LaNbO3 (Pm-3m, no. 221) | vdW-DF-cx | heat of formation: -2.86 eV/atom
GaGeSbSe4 (I-4m2, no. 119) | LDA | heat of formation: -0.20 eV/atom
YPd2Si2 (I4/mmm, no. 139) | r²SCAN (remark: doubtful: it includes the strain energy of another functional's geometry) | heat of formation: -0.98 eV/atom
Ti2CdN2 (P4mm, no. 99) | PBE | heat of formation: -0.84 eV/atom
ZnSnN2 (Ima2, no. 46) | PET-OMat-S+D3(BJ) (machine-learned potential) | heat of formation: -0.05 eV/atom
AuAgSn2 (P3m1) | PBE | heat of formation: -0.09 eV/atom
Ba2BiNbO6 (Pmm2, no. 25) | revPBE (remark: doubtful: it includes the strain energy of another functional's geometry) | heat of formation: -2.22 eV/atom
La2GaInO6 (R-3, no. 148) | LDA | heat of formation: -2.93 eV/atom
PbBiGaTe4 (I-4m2) | MACE-MPA-0 (machine-learned potential) | heat of formation: -0.14 eV/atom
LuScAl2O6 (Fm-3m, no. 225) | MACE-MPA-0 (machine-learned potential) | heat of formation: -3.15 eV/atom
SrPbAsBr (Pmm2, no. 25) | PBE+D3(BJ) | heat of formation: -0.83 eV/atom
W3MoS5Se3 (P3m1, no. 156) | rev-vdW-DF2 | heat of formation: -0.83 eV/atom
MnSe2 (Fd-3m, no. 227) | PBE | heat of formation: -0.48 eV/atom [expt.: MnSe2 (Pa-3): formation enthalpy = -40 kcal/mol]
Sr2ZrGeO6 (Fm-3m, no. 225) | MACE-MPA-0 (machine-learned potential) | heat of formation: -2.91 eV/atom
InAlAsSb (Pmm2, no. 25) | PET-OMAD-S (machine-learned potential) | heat of formation: -0.17 eV/atom
delafossite AuAlO2 (R-3m, no. 166) | SevenNet-0 (machine-learned potential) | heat of formation: -1.91 eV/atom
Mg2PBr (R3m) | PBE+D3(BJ) | heat of formation: -0.79 eV/atom
Ti2Pd3AlCl2 (I-4m2, no. 119) | PBE+D3(BJ) | heat of formation: -0.70 eV/atom
Ga4PAs3 (P3m1, no. 156) | LDA (remark: doubtful: it includes the strain energy of another functional's geometry) | heat of formation: -0.29 eV/atom
TaInS2 (P-6m2, no. 187) | PBEsol | heat of formation: -0.94 eV/atom
GeSi3O8 (C2, no. 5) | optB88-vdW | heat of formation: -2.67 eV/atom
PbSi9 (R3m, no. 160) | r²SCAN+rVV10 (remark: doubtful: it includes the strain energy of another functional's geometry) | heat of formation: 0.15 eV/atom
Ca6CP2Te (P4/mmm, no. 123) | MS2 (remark: doubtful: it includes the strain energy of another functional's geometry) | heat of formation: -0.38 eV/atom
CdZnSeTe (R3m) | PBE | heat of formation: -0.49 eV/atom
GaB2N3 (C2/m) | rev-vdW-DF2 | heat of formation: -0.75 eV/atom
GeSc2Te4 (I-4m2, no. 119) | PBEsol | heat of formation: -0.81 eV/atom
SnGeSi6 (P1, no. 1), ordered, space group P1, 67% unlike pairs | PET-OMat-S (machine-learned potential) | heat of formation: 0.08 eV/atom
SrCaPBr (P4/mmm, no. 123) | PET-MAD-S 1.6 (machine-learned potential) | heat of formation: -1.70 eV/atom
RhCo2Ni (Pmm2) | PBE | heat of formation: 0.02 eV/atom
Sn4PbGeSe6 (C2/m, no. 12) | PET-OMAD-S (machine-learned potential) | heat of formation: -0.42 eV/atom
Ga2SeS (P-6m2) | PBE+D3(BJ) | heat of formation: -0.64 eV/atom
In2Ga3AlAs6 (P3m1, no. 156) | r²SCAN | heat of formation: -0.42 eV/atom